Mo3Si5C8 (#156) (+0.75% (0001) biaxial strain) was studied in rSCAN, where its calculated band gap Eg equals 0.00 eV.

Si5CGe4 (#160) (uniaxial strain ∥ [1-100]: +1%) was studied in r2SCAN, where its calculated band gap Eg equals 0.00 eV.

potassium tantalum niobium oxide (K2TaNbO6) (#123) (uniaxial strain ∥ [001]: +1.2%) was studied in PBEsol, where its calculated band gap Eg equals 1.47 eV. Measurements on unstrained KTa0.5Nb0.5O3 (alloy) find a band gap of 3.6 eV.

Pt3PdGeSi3 (#6) (uniaxial strain ∥ [100]: -1%) was studied in PBE, where its calculated band gap Eg equals 0.00 eV.

Within HSE03, yttrium indium gallium nitride (YInGaN3) (#12) is found to have a calculated band gap Eg of 1.49 eV.

Within GW (G₀W₀@PBEsol), NaNbO2S (#123) is found to have a calculated band gap Eg of 1.60 eV.

Within PBEsol, Ca3AsCl3 (#221) is found to have a calculated band gap Eg of 1.66 eV.

the Ag-Cu-In-Sn compound Ag2CuIn3Sn2 (#6) was studied in LDA, where its calculated band gap Eg equals 0.00 eV.

strontium calcium germanide (SrCaGe) (#62) was studied in r²SCAN+D3(BJ), where its calculated band gap Eg equals 0.74 eV.

Within PBEsol, hafnium tin oxide (HfSnO4) (#65) (uniaxial strain ∥ [010]: -1%) is found to have a calculated band gap Eg of 2.32 eV.

AlB3N4 (#115) (+1.5% (110) biaxial strain) was studied in LDA, where its calculated band gap Eg equals 2.91 eV.

ZrSi4Ge5 (#119) was studied in r²SCAN+SOC, where its calculated band gap Eg equals 0.00 eV.

Within PBE, the Fe-Ni compound Fe4Ni (#166) (6 GPa) is found to have a calculated band gap Eg of 0.00 eV.

Within PBE, zirconium titanium vanadium silicide (ZrTiVSi3) (#38) is found to have a calculated band gap Eg of 0.00 eV.

Within GW (G₀W₀@LDA), aluminium nitride (#225) (-3% (001) biaxial strain) is found to have a calculated band gap Eg of 5.82 eV. Experimentally, unstrained AlN (phase not stated) has a band gap of 6.2 eV (extrapolated to 0 K, Varshni fit).

Within HSEsol, lead zirconium oxide (#221) (keeping the PbTiO3 lattice) is found to have a calculated band gap Eg of 3.35 eV.